{"compound": "Sn on Ga's site with added H near the interface of amorphous SiO2 on β-Ga2O3(-201)", "system": "2.6 Å into the β-Ga2O3 from interface 1", "method": "HSE06", "remark": "one site in one model; a metastable level; includes a wider rearrangement of the stack; its depth differs with its charge; this method missed its lab check", "transition level above valence band of β-Ga2O3 (+1/0) [eV]": 3.58}
{"compound": "the reaction BH3* → BH2* + H* on Rh(211) precovered with 5.6 Cl per nm²", "system": "1.07 nm² cell", "method": "rev-vdW-DF2", "remark": "this method missed its lab check on clean surfaces' barriers; any barrier to entering the layer is left out", "energy of the transition state relative to the gas-phase reactant [eV]": -1.82}
{"compound": "paired Hf_Mo and O_S substitutionals at adjacent sites in free-standing monolayer 2H-MoS2", "method": "r2SCAN+rVV10", "remark": "not checked against measurements", "formation energy when neutral (from hcp Hf, O2 gas, bcc Mo and α-S) [eV]": -2.29}
{"compound": "NiCl2(10-14) with one added NiCl2 unit", "system": "reaction Ni(NMe2)* + Cl* + HNMe2(g) → Ni(NMe2)2* + HCl(g) at the added Ni atom (originally bonded to 4 Cl), 1.44 nm² cell", "method": "r2SCAN+rVV10", "remark": "not checked against measurements", "reaction energy of the ligand's uptake [eV]": 0.57}
{"compound": "monoclinic HfO2", "system": "substitutional La impurity at the Hf site paired with a substitutional W impurity at the Hf site (La_Hf–W_Hf), charge -2, spin 3/2, about C1 symmetry, nucleus: W with 6 O at 2.03 to 2.20 Å, part of the defect and with the most spin", "method": "r2SCAN on HSE06 geometries", "net spin on the atom (in its Voronoi cell) [electrons]": 2.177}
{"compound": "AlN", "system": "substitutional Sr impurity at the Al site (Sr_Al), charge 0, spin 1/2, about Cs symmetry, nucleus: Al with 4 N at 1.85 to 1.90 Å, 1.9 Å from the atom with the most spin, mean of 2 alike", "method": "r2SCAN on HSE06 geometries", "remark": "the isotropic part lacks core polarization", "isotropic ²⁷Al hyperfine coupling a [MHz]": -24.1, "axial ²⁷Al hyperfine coupling b (A∥ = a + 2b) [MHz]": 0.42}
{"compound": "bare (0001)-oriented β-Si3N4 surface", "system": "band of the C-H stretch of CH3 bonded to Si (the lower in wavenumber of 2 such; one mode per cell) at the reacting site after the step SiMe3(NMe2) → SiMe3* + NMe2*, cell covering 1.5 square nanometres", "method": "rev-vdW-DF2", "remark": "not checked against measurements; the product may have lower forms", "infrared intensity (per cell, field normal to the surface) [km/mol]": 6.7}
{"compound": "OH/H-terminated GaN(10-10) (OH on every top Ga, H on every top N) with 6.1 OH nm⁻² exchanged for Br", "system": "reaction OH(surface) + 1/2 Br2(g) → Br(surface) + 1/2 O2(g) + 1/2 H2(g), simulation cell with a 0.99 nm² cross-section parallel to the surface", "method": "rev-vdW-DF2//r2SCAN+rVV10", "remark": "not checked against measurements", "mean reaction energy (from zero up to this coverage) [eV]": 1.60}
{"compound": "bare anatase TiO2(101)", "system": "ordered monolayer of the carboxylic acid C9H18O2 (R-COOH → RCOO* + H*, R = octyl, H* on a surface anion), 5.17 molecules per nm², 2 per cell", "method": "BEEF-vdW on rev-vdW-DF2 geometries", "remark": "not checked against measurements", "reaction energy per molecule (from the uncoated surface and the gas, negative if favourable) [eV]": -1.23}
{"compound": "alpha-quartz SiO2", "space_group": "P3221", "system": "substitutional Cd impurity at the Si site (Cd_Si), charge +2, spin 2, about C2 symmetry, nucleus: O with 2 Si at 1.59 to 1.63 Å, 2.47 Å from the atom with the most spin, mean of 2 alike", "method": "HSE06", "remark": "a lower, rearranged state exists; the ground state is unsure", "net p spin on the atom (in its PAW sphere) [electrons]": 0.093}
{"compound": "gaseous RhO(OH)", "system": "name: hydroxooxorhodium", "method": "binary-encounter-Bethe (BEB) theory on G0W0 levels//ωB97X-D3(BJ)", "remark": "not checked against measurements", "electron-impact ionization rate coefficient (Maxwellian electrons, kT = 2 eV) [m³/s]": 2.4e-16, "electron-impact ionization rate coefficient (Maxwellian electrons, kT = 3 eV) [m³/s]": 1.9e-15, "electron-impact ionization rate coefficient (Maxwellian electrons, kT = 5 eV) [m³/s]": 1.2e-14, "electron-impact ionization rate coefficient (Maxwellian electrons, kT = 10 eV) [m³/s]": 6.3e-14}
{"compound": "SnO2 in the amorphous state", "system": "reaction Sn-O + NH3 → Sn-NH2 + H-O of one molecule with one Sn-O bond, single 2.05 Å bond picked for low TS energy, attacked Sn 5-fold coordinated by O, leaving O 3-fold coordinated by Sn with its other bonds at 106° and 126° to this one", "method": "r2SCAN on r2SCAN+rVV10 geometries", "remark": "barely checked against measurements; a learned potential made the glass; other bonds change too; probably about 0.2 eV too low, to judge by coupled cluster on molecules; the search is unsure in glasses with a metal; includes the molecule's move from another atom, where it may react more easily; the attacked bond doesn't fully break", "activation barrier (from the molecule's lowest state beside the bond) [eV]": 0.48}
{"compound": "3C-SiC", "space_group": "F-43m", "system": "substitutional Al impurity at the Si site paired with a C-on-Si antisite (Al_Si–C_Si), 3C polytype, charge 0, spin 1/2, about Cs symmetry, nucleus: Al with 4 C at 1.95 to 2.19 Å, part of the defect, 2.19 Å from the atom with the most spin", "method": "HSE06", "remark": "the isotropic part lacks core polarization", "principal ²⁷Al hyperfine value (smallest in size) [MHz]": -18.4, "principal ²⁷Al hyperfine value (middle in size) [MHz]": -57.0, "principal ²⁷Al hyperfine value (largest in size) [MHz]": -57.8}
{"compound": "interstitial H near the interface of amorphous HfO2 on amorphous In2O3", "system": "0.9 Å into the amorphous In2O3 from interface 1, bonded to 1 O at charge +1, bonded to 2 In at charge -1", "method": "TASK", "remark": "one site in one model; one charge is only metastable; its depth differs with its charge; the same calculation in HSE06 missed its lab check", "transition level above valence band of amorphous In2O3 (+1/-1) [eV]": 3.00}
{"compound": "tetragonal SrTiO3", "space_group": "I4/mcm", "system": "substitutional Pt impurity at the Ti site (Pt_Ti), defect charge -1, electron spin 1/2, point symmetry ~C1", "method": "r2SCAN on HSE06 geometries", "remark": "some of the distortion may be the host's own", "net spin on all the O atoms [electrons]": 0.27, "net spin on all the Pt atoms [electrons]": 0.56, "net spin on all the Sr atoms [electrons]": -0.01, "net spin on all the Ti atoms [electrons]": 0.17}
{"compound": "GaAs(110) + 4.4 O/nm² (adsorbed on the bare surface)", "system": "reaction O(g) → O(surface), simulation cell with a 1.35 nm² cross-section parallel to the surface", "method": "rev-vdW-DF2//r2SCAN+rVV10", "remark": "r2SCAN+rVV10 missed its lab check on metals; a rebuilt layer, which a real surface needn't reach", "mean reaction energy (from zero up to this coverage) [eV]": -5.58}